With ωB97M-V//PBE0-D3(BJ), we obtain for the gas-phase reaction PH2(tBu) + HF → PH2F + isobutane a ΔH_rxn at 298 K of -28.6 kJ mol⁻¹, a Gibbs free energy change of the reaction at 298 K and 1 bar of -35 kJ mol⁻¹, a Gibbs free energy change of the reaction at 500 K and 1 bar of -38 kJ mol⁻¹ and a Gibbs free energy change of the reaction at 700 K and 1 bar of -40 kJ mol⁻¹.
Calculations on the dissociation of adsorbed BN into adsorbed B and N on Al/Sc-terminated Al3Sc(111) with RPBE//rev-vdW-DF2 (remark: the surface itself rearranges) yield an activation energy (Ea) relative to the adsorbed reactant state of 1.19 eV.
Calculations on the etch step *Zn + *OH + HF(g) + H2O(g) → *Zn-F + H2O(g) + H2O(g) (HF turning OH into H2O, with H2O as the proton's relay, with its F going to Zn) on amorphous InGaZnO4 with 6.9 OH per nm² (1.16 nm² cell) with RPBE//r2SCAN+rVV10 (remark: not checked against measurements; one patch of a glass that a learned potential made; the surface is metastable, as it has a lower form) yield an E_coads of both molecules before reaction (negative if bound) of -1.20 eV, a reaction energy from the separated reactants to the separated products of 0.51 eV, an overall reaction energy at the most favorable site found, separated reactants to separated products of -0.33 eV and an E(adsorbed products) − E(separated reactants) of -0.86 eV.
With rev-vdW-DF2//r2SCAN+rVV10, we obtain for the ligand transfer F* + AlCl(CH3)2 → CH3* + AlFCl(CH3), which hands CH3 to a top Ga atom (originally bonded to 5 F) on fivefold site of GaF3(01-12) (2.01 nm² cell) (remark: not checked against measurements) an adsorption energy before reaction (negative if bound) of -2.00 eV, a reaction energy from the separated reactants to the separated products of -0.55 eV, an E(adsorbed products) − E(separated reactants) of -2.50 eV and a desorption energy of the product molecule of 1.95 eV.
With CCSD(T)//ωB97X-D3(BJ), we obtain for the gas-phase ion-pair formation e⁻ + TiCl3I → TiCl3⁺ + I⁻ + e⁻ (remark: not checked against measurements; some of this molecule's thresholds have a large triples correction) a thermodynamic energy threshold E_thr at 0 K of 8.41 eV.
Calculations on the gas-phase dissociative ionization e⁻ + AlMe(NMe3) → Al(NMe3) + CH3⁺ + 2 e⁻ with CCSD(T)//ωB97X-D3(BJ) (remark: not checked against measurements) yield a thermodynamic energy threshold E_thr at 0 K of 12.78 eV.
Calculations on Pd-Al divacancy in Pd2Al3 (P-3m1) with r2SCAN + transition-state theory with r2SCAN vibrations (remark: this method missed its lab check on diffusion in compounds; a lower path may exist; an unusually large prefactor, for which the harmonic approximation is untested) yield a log10(D_defect,c / cm² s⁻¹) at 300 °C of -14.0.
Calculations on the gas-phase dissociative electron attachment e⁻ + TaF5(NMe3) → TaF4(NMe3)⁻ (as loosely held pieces) + F with B2GP-PLYP-D3(BJ)//ωB97X-D3(BJ) (remark: not checked against measurements) yield a thermodynamic energy threshold E_thr at 0 K of 5.48 eV.
Calculations on wurtzite AlN with Y on 16.7% of the cation sites (stress-free, one quasi-random Al40Y8N48 cell, uniform polarization reversal through the layered hexagonal structure) with r2SCAN+rVV10 (remark: this method missed its lab check; real films switch at far lower fields) yield an intrinsic coercive field from the maximum slope of the switching path, forward of 27.5 MV/cm and an ideal coercive field from the steepest point of the switching energy profile, backward of 27.2 MV/cm.
With BEEF-vdW on rescaled rev-vdW-DF2 geometries, we obtain for As_Si in TiSi(210) (Si/Ti-terminated, site depth 0.7 Å) (axes b < c < a) (remark: the same calculation in rev-vdW-DF2 missed its lab check on pure metals) a reaction energy of As-for-Si substitution by AsH3 gas, with 3/2 H2(g) and solid Si as by-products of -0.93 eV and a ΔE_seg (this site minus the equivalent site at 5.0 Å depth) of -0.62 eV.
Calculations on the second intermediate in the aqueous cleavage of the Si-Si bond of Si(SiH3)2(OH)-SiH3 (a cluster model of silicon) by OH⁻ (3 further explicit waters, etchant at 1 mol/L, associative path; at this point: with the bond broken and a new group on the center) with B3LYP-D4/C-PCM yield a Si–Si(leaving group) distance of 4.165 angstrom.
With r2SCAN+rVV10//rev-vdW-DF2, we obtain for the reaction Al(CH2CHCH2)(C2H5)2* → Al(CH2CHCH2)(C2H5)* + C2H5* on Al/Ni-terminated NiAl(110) (remark: the same calculation in rev-vdW-DF2 missed its lab check) an activation energy (Ea) relative to the adsorbed reactant state of 0.39 eV and a transition-state energy referenced to the vapor-phase reactant of -1.33 eV.
With rev-vdW-DF2, we obtain for C6H6 adsorbed on Si-terminated C54-TiSi2(111) (remark: this method missed its lab check on binding energies) an adsorption free energy in the harmonic approximation at 200 °C and 10 Pa of 0.63 eV, an adsorption free energy in the harmonic approximation at 300 °C and 10 Pa of 0.84 eV and an adsorption free energy in the harmonic approximation at 400 °C and 10 Pa of 1.05 eV.
Calculations on a free-standing 2.27 nm thick (111) film of Cu (Fm-3m) (11 atomic layers) with r2SCAN meta-GGA yield a density of states at the Fermi level of 0.295 states/(eV atom).
With transition-state theory on RPBE//r2SCAN+rVV10, we obtain for the etch step (*Ge)2(*GeH)Si(OH) + H2O(g) → (*Ge)2Si(OH)2 + *GeH2 (H2O breaking the Si-Ge dimer bond) on dimerized Si0.5Ge0.5(100)-(2×1) with all dimer atoms singly capped by hydrogen (at the Si that starts bonded to O at 1.66, Ge at 2.39, Ge at 2.39 and Ge at 2.46 Å, whose 2.46 Å bond breaks, 1.22 nm² cell) (remark: r2SCAN+rVV10 missed its lab check on barriers; one random arrangement of the alloy) a common logarithm of the rate in s⁻¹ per empty site for crossing the barrier from the gas at 1 Torr and 25 °C of -19.8, a common logarithm of the rate in s⁻¹ per empty site for crossing the barrier from the gas at 1 Torr and 250 °C of -10.4, a common logarithm of the rate in s⁻¹ per empty site for crossing the barrier from the gas at 1 Torr and 600 °C of -5.2 and a log₁₀[k(25 °C)/s⁻¹] for reaction from the adsorbed complex of -11.8.
With r2SCAN meta-GGA, we obtain for the oxygen vacancy (VO) in MgO (Fm-3m) (charge 0) (remark: leaves out electrons in basins with no nucleus) an average partial charge from Bader analysis of 6 magnesium atoms 2.1 Å away from the defect center of 1.63 e and an average partial charge from Bader analysis of 12 oxygen atoms 3.0 Å away from the defect center of -1.68 e.
With transition-state theory on rev-vdW-DF2//r2SCAN+rVV10, we obtain for the reaction [C5H7O2]* + Hf(NEtMe)4 → NEtMe* + [C5H7O2]Hf(NEtMe)3 (Hf(NEtMe)4 = tetrakis(ethylmethylamido)hafnium) at a full inhibitor layer of acetylacetone (enol) (bound by Hacac + NH2* → C5H7O2* + NH3; 3.4 per nm²), less one molecule per cell, on a-Si3N4 surface bearing 4.3 NH2 groups and 4.3 NH groups per nm² (1.16 nm² cell, gas at 10 Pa) (remark: not checked against measurements; crowded by its periodic images; from a constrained structure, not a true saddle; its edge-sharing tetrahedra may be unusually reactive; one patch of a glass that a learned potential made; the final products' energy is unknown; the slab has a lower form; with estimated vibrations) a log10 of the site-normalized net reaction rate in s⁻¹ at 150 °C, with competing channels neglected of -41.7, a log10 of the site-normalized net reaction rate in s⁻¹ at 250 °C, with competing channels neglected of -34.7 and a log10 of the site-normalized net reaction rate in s⁻¹ at 350 °C, with competing channels neglected of -29.9.
Calculations on self-trapped holes (a peroxide at charge +2) in amorphous In-Ga oxide (In:Ga = 3:1) (charge +2, as a peroxide ion, with O bonded to In at 2.19 Å, In at 2.19 Å, In at 2.27 Å, and O bonded to In at 2.23 Å, In at 2.23 Å, In at 2.54 Å) with r2SCAN meta-GGA (remark: a learned potential made the glass) yield an O–O bond length of 1.508 angstrom, an ω_max of the defect (harmonic, host fixed) of 835 cm^-1 and an average partial charge of that oxygen from Bader analysis of -0.73 e.
With rev-vdW-DF2, we obtain for a 3-atom Ni cluster on monolayer 1T-SnS2 (lowest form found, including any reaction with the surface) (remark: the same calculation in r2SCAN+rVV10 missed its lab check; an atom lies within the surface; it reacts with the surface, and a lower structure may well be missing) an average adatom–adatom binding energy per atom of the cluster, isolated-adatom reference (positive = attractive) of 0.00 eV and an excess energy per atom relative to the bulk metal of 0.23 eV.
Calculations on a vacancy of In in CuAu-I ordered InGaAs2 (P-4m2) (an ordered alloy, in its lowest form at each charge) with r2SCAN meta-GGA (remark: not checked against measurements) yield a minimum principal component of the elastic dipole tensor, charge state -2, Fermi level at the valence band maximum (positive for expansion) of -17.6 eV, an intermediate principal value of the force dipole tensor (elastic dipole, positive for dilation of the crystal) in the -2 charge state, EF at the valence band top of -9.9 eV and a largest principal value of the elastic dipole tensor in charge state -2 with the Fermi level at the VBM (positive for lattice expansion) of -3.7 eV.
Calculations on the reaction O-H* + RuO4 → O-RuO3(OH)* on hydroxylated m-ZrO2(-111) with 4.5 bridging OH/nm² (1.33 nm² cell, gas at 10 Pa) with transition-state theory on HSE06-D3(BJ)//r2SCAN+rVV10 (remark: r2SCAN+rVV10 missed its lab check on sticking probabilities; other bonds change too) yield a log10(k_rev/s⁻¹) at 250 °C of 5.1.
Calculations on an isolated pair of neutral Y and Os atoms (lowest electronic state found, relative to the separate atoms) with scalar-relativistic PBE0 (remark: not checked against measurements; lacks spin-orbit coupling, which matters here) yield an interaction energy at a separation of 1.8 Å of -0.999 eV and an interaction energy at a separation of 2 Å of -3.315 eV.
Calculations on (Al + Ta)-doped rutile TiO2 (8-f.u. cell, Ti sites substituted with 1 Al and 1 Ta) (lowest arrangement found, (101) film clamped to the lattice of IrO2, space group P1, the ideal rutile cell's axes, single domain at 0 K and fixed strain) with DFT (PBEsol) (remark: the same calculation in r2SCAN+rVV10 missed its lab check; for one orientation of the dopants; undoped rutile TiO2 comes out much too soft) yield a smallest principal component of the static permittivity tensor of 85.4, an intermediate principal static dielectric constant of 96.6 and a static relative permittivity εr (maximum principal value) of 164.
Calculations on the band of the antisymmetric Si-O stretch of O bonded to two Si (one mode per cell) at the reacting site after the step O-SiH2I* + H2O → O-SiH2(OH)* + HI (earlier: SiH2I2 binds at O-H and loses I as HI) on OH-terminated α-cristobalite SiO2(101) with 4.9 single Si-OH groups per nm² (1.6 nm² cell) with DFT (PBEsol) (remark: not checked against measurements; the product may have lower forms; rough, from few k-points) yield a total in-plane IR intensity per cell (both components added) of 100 km/mol.